| formula | theory | remark | result |
|---|---|---|---|
| single Au atom adsorbed at a close-packed step of Cu(100) | transition-state theory on RPBE with r²SCAN+rVV10's prefactor | the same calculation in r2SCAN+rVV10 missed its lab check on barriers; the prefactor is assumed, and may be tenfold off | interlayer mass-transport rate per path, exchange mechanism, downward, at 25 °C 5.2 s⁻¹; interlayer mass-transport rate per path, exchange mechanism, downward, at 100 °C 1100 s⁻¹; interlayer mass-transport rate per path, exchange mechanism, downward, at 250 °C 510000 s⁻¹; interlayer mass-transport rate per path, exchange mechanism, downward, at 400 °C 1.5e+07 s⁻¹ |
| single Rh adatom at a B-type step on Rh(111) with 50% Ni in the edge row, at every other site | transition-state theory on PBEsol | the same calculation in r2SCAN+rVV10 missed its lab check on barriers; functionals disagree on its spin; the added element's arrangement is assumed; the prefactor is assumed, and may be tenfold off | interlayer mass-transport rate per path, exchange mechanism, downward, at 25 °C 1.1e+09 s⁻¹; interlayer mass-transport rate per path, exchange mechanism, downward, at 100 °C 5.1e+09 s⁻¹; interlayer mass-transport rate per path, exchange mechanism, downward, at 250 °C 2.9e+10 s⁻¹; interlayer mass-transport rate per path, exchange mechanism, downward, at 400 °C 7.7e+10 s⁻¹ |
| a single Ir adatom at a B step (with a triangular microfacet), with Ge in every second site of its edge, of Ir(111) | transition-state theory on r²SCAN+rVV10 | this method missed its lab check on barriers; the adatom is metastable, as it's lower once it enters or rearranges the surface; the program warned about an electronic state; the added element's arrangement is assumed; the prefactor is assumed, and may be tenfold off | interlayer mass-transport rate per path, exchange mechanism, downward, at 25 °C 2.9e+10 s⁻¹; interlayer mass-transport rate per path, exchange mechanism, downward, at 100 °C 7.1e+10 s⁻¹ |